First-principles data

* ordered Cs0.5Li2.5Bi (space group P3m1): PET-MAD-S 1.6+D3(BJ) (machine-learned potential) elastic stiffness constant C44 5.16 GPa, max. Γ phonon freq. (computed cell) 432.9 cm^-1, Hill-averaged Poisson ratio 0.220
* SrZnSi (space group P-6m2): PET-OMat-S (machine-learned potential) elastic stiffness constant C44 27.52 GPa, Hill-averaged Poisson ratio 0.205, polycrystalline longitudinal elastic wave velocity vl 4.841 km s⁻¹, polycrystalline shear wave velocity 2.950 km s⁻¹, Debye characteristic temperature from elastic data 334.7 K
* Mn5Te6 (space group R-3): PET-OMat-S (machine-learned potential) elastic stiffness constant C44 28.02 GPa, max. Γ phonon freq. (computed cell) 189.8 cm^-1, Hill-averaged Poisson ratio 0.251, polycrystalline longitudinal elastic wave velocity vl 3.245 km s⁻¹, polycrystalline shear wave velocity 1.871 km s⁻¹, Debye characteristic temperature from elastic data 214.8 K
* ordered Cd0.2Hg0.2Zn0.6Te (space group R3m): PET-OMat-S (machine-learned potential) elastic stiffness constant C44 15.31 GPa, Hill-averaged Poisson ratio 0.303, polycrystalline longitudinal elastic wave velocity vl 3.208 km s⁻¹, polycrystalline shear wave velocity 1.707 km s⁻¹, Debye characteristic temperature from elastic data 178.3 K
* Fe3Co2 (space group I4/mmm): MACE-MPA-0 (machine-learned potential) elastic stiffness constant C44 143.0 GPa, Hill-averaged Poisson ratio 0.286, polycrystalline longitudinal elastic wave velocity vl 6.618 km s⁻¹, polycrystalline shear wave velocity 3.620 km s⁻¹, Debye characteristic temperature from elastic data 529.2 K
* Nb2AuC (space group R3m): PET-OMat-S (machine-learned potential) elastic stiffness constant C44 58.82 GPa, Hill-averaged Poisson ratio 0.338, polycrystalline longitudinal elastic wave velocity vl 4.906 km s⁻¹, polycrystalline shear wave velocity 2.426 km s⁻¹, Debye characteristic temperature from elastic data 326.8 K
* LaYO3 (space group P-6m2): PBEsol elastic stiffness constant C44 29.70 GPa, Hill-averaged Poisson ratio 0.343, polycrystalline longitudinal elastic wave velocity vl 5.879 km s⁻¹, polycrystalline shear wave velocity 2.874 km s⁻¹, Debye characteristic temperature from elastic data 352.8 K
* ordered Ta0.375Nb0.625N (space group P3m1): PET-OMat-S (machine-learned potential) elastic stiffness constant C44 194.2 GPa, Hill-averaged Poisson ratio 0.230
* TiSn4Se10 (space group P-3m1): PET-OMAD-S+D3(BJ) (machine-learned potential) elastic stiffness constant C44 17.52 GPa, Hill-averaged Poisson ratio 0.280
* La4In2O (space group I4/mmm): SevenNet-0 (machine-learned potential) elastic stiffness constant C44 3.32 GPa, Hill-averaged Poisson ratio 0.406, polycrystalline longitudinal elastic wave velocity vl 3.261 km s⁻¹, polycrystalline shear wave velocity 1.296 km s⁻¹, Debye characteristic temperature from elastic data 140.2 K
* CaScPt2Al (space group I-4m2): PET-MAD-S 1.6 (machine-learned potential) elastic stiffness constant C44 28.23 GPa, Hill-averaged Poisson ratio 0.356, polycrystalline longitudinal elastic wave velocity vl 4.029 km s⁻¹, polycrystalline shear wave velocity 1.906 km s⁻¹, Debye characteristic temperature from elastic data 233.3 K
* Cs2MgFeH6 (space group P-3m1): PBEsol elastic stiffness constant C44 6.54 GPa, max. Γ phonon freq. (computed cell) 1624 cm^-1, Hill-averaged Poisson ratio 0.256, polycrystalline longitudinal elastic wave velocity vl 3.211 km s⁻¹, polycrystalline shear wave velocity 1.838 km s⁻¹, Debye characteristic temperature from elastic data 241.7 K